Computed values

At the HSE level, a film with its surfaces parallel to the (100) planes of BaGaAlTe₄ (film thickness ~8 Å, plane indexed on the ordered lattice, S replacing the outermost Te atoms) shows a valence band maximum below the vacuum level of 5.9 eV.
According to GGA-PBEsol, CoPtNi₂Al₄ (110) in P4mm (4.1 Å thin film) has a surface energy σ of 1.9 J/m2.
According to r2SCAN+D3(BJ)-ATM, Ag substituting for Zn (site 3 of 3) in La2CuZn4Ga3 in C222 (1 in 12) has a density of states N(E) averaged over approximately E_F ± 0.4 eV of 0.416 states/eV per atom.
According to r²SCAN, the (110) surface of Mn2NiAl3 in P4/mmm (3.9 Å film) has a workfunction of 4.5 eV.
At the PBEsol+DMFT level, HfCrN in P4/nmm shows a maximum long-time d-shell magnetic moment in the paramagnetic phase of 0.352 Bohr magnetons and a maximum equal-time d-shell moment of 2.015 Bohr magnetons.
At the r²SCAN level, a neutral Zn vacancy in CuZnRhO4 in Imma (28-atom cell) shows an average displacement of first-nearest-neighbor atoms away from the defect site of 0.108 Å and a greatest distance moved by any host atom of 0.117 Å.
At the HSE level, TiTa₃V₈ in P3m1 shows a density of states N(E) averaged over approximately E_F ± 0.4 eV of 0.988 states/eV per atom.
At the r²SCAN level, La₂NiGa₁₀ in I4/mmm shows an a of 4.344 Å, a unit cell dimension c of 26.09 Å, a calculated density of 6.975 g/cm³, a mean nearest-neighbour (NN) spacing of 2.612 Å and a minimum nearest-neighbour distance of 2.441 Å. As measured, it has a = 4.292, c = 26.41 Å (Ce2NiGa10 type).
At the GGA-PBEsol level, SrPt₄In in F4̄3m shows a density of states N(E) averaged over approximately E_F ± 0.4 eV of 0.410 states/eV per atom.
According to HSE, a neutral Ti interstitial (Tiᵢ) in Zr₃Ti₂Pt₃ in P6₃/mcm (calculated in a cell of 32 atoms) has a density of states N(E) averaged over approximately E_F ± 0.4 eV of 0.693 states/eV per atom.
At the HSE level, O-site N (N_O) in La₂OS₂ in Ibam (substituted fraction x = 1/6) shows a calculated HOMO-LUMO energy gap ΔE_HL of 1.081 eV, a total spin moment per cell of 1 Bohr magnetons and a largest on-site spin moment of 0.669 Bohr magnetons.
According to r²SCAN, Ir₄Rh₅Ni (110) in P4/mmm (5.7 Å thin film) has a workfunction of 5.1 eV.
According to GGA-PBEsol, vacancy-ordered double perovskite Cs₂SnBr₆ in Fm3̄m has an extraordinary minus ordinary refractive index of 0.000.
According to HSE, the (010) surface of La2NiSn4 in Amm2 (9.0 Å film) has a calculated bandgap of 0.0 eV.
At the HSE level, Cs₂AgCoI₅Cl in Cm (remark: doubtful) shows a hole effective mass (harmonic mean over directions) of 1.631 m_0.
At the GGA-PBEsol level, the (110) surface of HoAu2In in Fm-3m (4.9 Å film) shows a net magnetization of 0.9 μ_B/atom.
At the HSE12s level, Fe₂GeO₅ (001) in Cmcm (14.2 Å thin film) (remark: doubtful: it includes the strain energy of another functional's geometry) shows a surface energy σ of 2.0 J/m2.
At the r²SCAN level, Zn substituting for Ga in GaAl4As2Sb3 in R3m (25% Zn) (remark: doubtful: the moment doesn't fit the electron count, so bands are partly filled on this k-mesh) shows a total spin moment per cell of 0.556 Bohr magnetons and a largest on-site spin moment of 0.057 Bohr magnetons.
According to r²SCAN, TaNbSe₈ (100) in P422 (5.9 Å thin film) has a mean nearest-neighbour (NN) spacing of 2.411 Å, a slab thickness d between the centres of the outermost atoms of 4.149 Å and a minimum nearest-neighbour distance of 2.349 Å.
According to r²SCAN, Ag₂Nb₂SeS₅ in Cm has a calculated density of 5.611 g/cm³, a mean nearest-neighbour (NN) spacing of 2.509 Å, an a of 14.08 Å, a b lattice parameter of 3.417 Å, a unit cell dimension c of 7.881 Å and an angle between the a and c axes of the conventional cell of 90.32 °.
According to MVS, CeAg2In in Fm-3m has a density of states N(E) averaged over approximately E_F ± 0.4 eV of 0.689 states/eV per atom, a DOS spin polarization near E_F of 43.09 % and a largest on-site spin moment of 1.034 Bohr magnetons. Experiment gives it an ordered moment of 0.95 μB (L21 Heusler, for Ce, 2 K, neutron diffraction).
According to GGA-PBEsol, the (001) surface of FeSb2 in Pnnm (6.2 Å film) (remark: doubtful) has a mean nearest-neighbour (NN) spacing of 2.439 Å, a slab thickness d between the centres of the outermost atoms of 4.517 Å and a minimum nearest-neighbour distance of 2.417 Å.
According to OFR2, Ag-site Pb (Pb_Ag) in Ag₂GeS₃ in Cm (substituted fraction x = 1/12) (remark: doubtful: it includes the strain energy of another functional's geometry) has a substitution energy E_sub of 0.2 eV.
At the r²SCAN level, TiSi₂NbC₄ in P3m1 shows a density of states N(E) averaged over approximately E_F ± 0.4 eV of 0.259 states/eV per atom.
At the r²SCAN level, Sc substituting for Nb (4-fold site) in γ-Nb4N3 in I4/mmm (1 in 20) shows an a of 4.397 Å, a unit cell dimension c of 8.644 Å, an average nearest-neighbor distance at the 4-coordinate dopant site of 2.185 Å and a relative change in volume per atom of 0.398 %.
At the r²SCAN level, a neutral Fe vacancy (site 2 of 6) in Fe14CoNi in Cmmm (32-atom cell, from the pure elements) shows an energy of formation of 2.2 eV.
According to r2SCAN+D3(BJ)-ATM, a neutral N interstitial defect (Nᵢ) in Hf₆O in P3̄1m (calculated in a cell of 28 atoms) has a density of states N(E) averaged over approximately E_F ± 0.4 eV of 0.532 states/eV per atom.
According to N12-SX, Rb₂GeCl₃Br in Fmm2 has a calculated bandgap of 2.4 eV.
At the r²SCAN level, a neutral S vacancy (V_S) (site 2 of 3) in Ti₃InS₆ in P3̄m1 (calculated in a cell of 30 atoms) shows a density of states N(E) averaged over approximately E_F ± 0.4 eV of 0.531 states/eV per atom.
At the DFT-LDA level, neutral antisite Li on the Ir sublattice (Li_Ir) in LiNbIrAl in F4̄3m (32 atoms per supercell, pure elements as reference) (remark: doubtful: it includes the strain energy of another functional's geometry) shows an energy of formation of 4.8 eV.
At the SevenNet-0 (machine-learned potential) level, Ni₅Ga₂Si (100) in I4/mmm (3.6 Å thin film) shows a surface energy σ of 1.4 J/m2.
According to r2SCAN+SOC, Hf₃Zr₁₃W₂P₁₈ in C2 (distant dopant pair) has a density of states N(E) averaged over approximately E_F ± 0.4 eV of 0.517 states/eV per atom.